Simulation summary

LaScCo4B4 (space group P4/mmm, No. 123); r2SCAN meta-GGA; calculated density: 6.62 g/cc; E_hull (compound itself excluded from the hull): 4 meV atom⁻¹; cohesive energy: 5.66 eV per atom; DOS at the Fermi level: 0.30 per eV per atom
Tl2CoPt3Se6 (space group P-3m1, No. 164); linear response in r2SCAN; electron-phonon interaction constant λ: 0.36